{"formula": "ZrMoSe4", "sg": "P-6m2, No. 187", "case": "same cell size and shape as TiMoSe4", "xc": "PBEsol+DMFT", "largest lasting moment of a d shell in the paramagnet [μB]": 0.000, "largest instantaneous moment of a d shell [μB]": 1.770}
{"formula": "nickel germanide", "sg": "Pmmn, No. 59", "xc": "PBEsol+DMFT", "largest lasting moment of a d shell in the paramagnet [μB]": 0.039, "largest instantaneous moment of a d shell [μB]": 0.974, "mass enhancement of the quasiparticles": 1.156}
{"formula": "InNiSb", "sg": "F-43m, No. 216", "xc": "PBEsol+DMFT", "largest lasting moment of a d shell in the paramagnet [μB]": 0.046, "largest instantaneous moment of a d shell [μB]": 0.954, "mass enhancement of the quasiparticles": 1.166}
{"formula": "TiMoSe2Te2", "sg": "P-6m2, No. 187", "xc": "PBEsol+DMFT", "largest lasting moment of a d shell in the paramagnet [μB]": 0.144, "largest instantaneous moment of a d shell [μB]": 1.800, "mass enhancement of the quasiparticles": 1.125}
{"formula": "MnCr2CuN", "sg": "P4/mmm, No. 123", "xc": "PBEsol+DMFT", "largest lasting moment of a d shell in the paramagnet [μB]": 3.443, "largest instantaneous moment of a d shell [μB]": 3.634}
{"formula": "CdNiC2O6", "sg": "R-3, No. 148", "xc": "PBEsol+DMFT", "largest lasting moment of a d shell in the paramagnet [μB]": 1.878, "largest instantaneous moment of a d shell [μB]": 1.910}
{"formula": "D022 VPt3", "case": "+2% (100) biaxial strain", "xc": "PBEsol+DMFT", "largest lasting moment of a d shell in the paramagnet [μB]": 0.694, "largest instantaneous moment of a d shell [μB]": 1.994, "mass enhancement of the quasiparticles": 1.437}
{"formula": "dimanganese antimonide", "sg": "P4/nmm, No. 129", "xc": "PBEsol+DMFT", "remark": "not the ground state", "largest lasting moment of a d shell in the paramagnet [μB]": 3.027, "largest instantaneous moment of a d shell [μB]": 3.307}
{"formula": "Hf3NbCN3", "sg": "P3m1, No. 156", "xc": "PBEsol+DMFT", "largest lasting moment of a d shell in the paramagnet [μB]": 0.000, "largest instantaneous moment of a d shell [μB]": 1.578, "mass enhancement of the quasiparticles": 1.010}
{"formula": "ReNi5", "sg": "Cmmm, No. 65", "xc": "PBEsol+DMFT", "largest lasting moment of a d shell in the paramagnet [μB]": 0.094, "largest instantaneous moment of a d shell [μB]": 1.054, "mass enhancement of the quasiparticles": 1.364}
{"formula": "β-molybdenum disilicide", "xc": "PBEsol+DMFT", "largest lasting moment of a d shell in the paramagnet [μB]": 0.000, "largest instantaneous moment of a d shell [μB]": 1.677}
{"formula": "HfZr2TiO8", "sg": "P-42m", "case": "-1% biaxial strain in the (100) plane", "xc": "PBEsol+DMFT", "largest lasting moment of a d shell in the paramagnet [μB]": 0.016, "largest instantaneous moment of a d shell [μB]": 1.180}
{"formula": "Ti2WPt", "sg": "Fm-3m, No. 225", "xc": "PBEsol+DMFT", "largest lasting moment of a d shell in the paramagnet [μB]": 0.059, "largest instantaneous moment of a d shell [μB]": 1.576, "mass enhancement of the quasiparticles": 1.073}
{"formula": "LaGdLu2Co4Si4", "sg": "Imm2", "xc": "PBEsol+DMFT", "largest lasting moment of a d shell in the paramagnet [μB]": 0.201, "largest instantaneous moment of a d shell [μB]": 1.393, "mass enhancement of the quasiparticles": 1.206}
{"formula": "Mn2FeGe", "sg": "P4/mmm, No. 123", "xc": "PBEsol+DMFT", "largest lasting moment of a d shell in the paramagnet [μB]": 2.129, "largest instantaneous moment of a d shell [μB]": 2.731}
{"formula": "FeC2", "sg": "Immm", "xc": "PBEsol+DMFT", "largest lasting moment of a d shell in the paramagnet [μB]": 0.095, "largest instantaneous moment of a d shell [μB]": 1.519, "mass enhancement of the quasiparticles": 1.214}
{"formula": "Mg2PdO4", "sg": "Cmmm, No. 65", "xc": "PBEsol+DMFT", "largest lasting moment of a d shell in the paramagnet [μB]": 0.029, "largest instantaneous moment of a d shell [μB]": 1.096}
{"formula": "TiTaNb2Ge2", "sg": "P4mm, No. 99", "xc": "PBEsol+DMFT", "largest lasting moment of a d shell in the paramagnet [μB]": 0.106, "largest instantaneous moment of a d shell [μB]": 1.707, "mass enhancement of the quasiparticles": 1.106}
{"formula": "molybdenum diphosphide", "sg": "Cmc21, No. 36", "xc": "PBEsol+DMFT", "largest lasting moment of a d shell in the paramagnet [μB]": 0.064, "largest instantaneous moment of a d shell [μB]": 1.705, "mass enhancement of the quasiparticles": 1.081}
{"formula": "HfMoPt4", "sg": "Pmmm", "xc": "PBEsol+DMFT", "largest lasting moment of a d shell in the paramagnet [μB]": 0.134, "largest instantaneous moment of a d shell [μB]": 1.795, "mass enhancement of the quasiparticles": 1.055}
{"formula": "CoAu2CuSn2", "sg": "Immm, No. 71", "case": "under uniaxial strain of -1.5% in the [100] direction", "xc": "PBEsol+DMFT", "remark": "not the ground state", "largest lasting moment of a d shell in the paramagnet [μB]": 0.557, "largest instantaneous moment of a d shell [μB]": 1.475, "mass enhancement of the quasiparticles": 1.626}
{"formula": "HfPd2Si", "sg": "P63/mmc", "xc": "PBEsol+DMFT", "largest lasting moment of a d shell in the paramagnet [μB]": 0.020, "largest instantaneous moment of a d shell [μB]": 0.804, "mass enhancement of the quasiparticles": 1.016}
{"formula": "wolframite-type nickel molybdate", "case": "-1% (001) biaxial strain", "xc": "PBEsol+DMFT", "remark": "not the ground state", "largest lasting moment of a d shell in the paramagnet [μB]": 1.829, "largest instantaneous moment of a d shell [μB]": 1.881}
{"formula": "ordered Hf0.5Ti1.5GaN", "sg": "P3m1, No. 156", "xc": "PBEsol+DMFT", "largest lasting moment of a d shell in the paramagnet [μB]": 0.081, "largest instantaneous moment of a d shell [μB]": 1.548, "mass enhancement of the quasiparticles": 1.144}